amorphous oxide of In and Ga in the atomic ratio 1:2, Ga atom (neighbours O at 1.85, 1.86 and 1.89 Å; nearest metal Ga at 2.99 Å; 1.91 Å from the defect) with the most spin in its sphere at an O vacancy (charge +1; the missing O was bonded to 3 Ga; nearest metals Ga at 1.9 Å, Ga at 2.0 Å, Ga at 2.5 Å, In at 3.2 Å and Ga at 3.3 Å) by r2SCAN (remark: not checked against measurements; a learned potential made the glass; it may ionize in a larger cell; this method's Ga and In couplings were 30 to 70% too small in two measured radicals; the isotropic part lacks core polarization; this form is never the stable one in HSE06) → isotropic hyperfine parameter for ⁶⁹Ga 2688 MHz, smallest-magnitude ⁶⁹Ga A-tensor principal value 2621 MHz, gallium-69 principal hyperfine parameter A of intermediate magnitude 2622 MHz, largest-magnitude principal component of the gallium-69 hyperfine interaction 2820 MHz
SiN(CH3)2 adsorbed on W(110) by rev-vdW-DF2 → shortest interfacial Si–W bond, adsorbate Si to surface W 2.46 angstrom, C-N bond length of the adsorbed species 1.46 angstrom, N-Si bond length of the adsorbed species 1.71 angstrom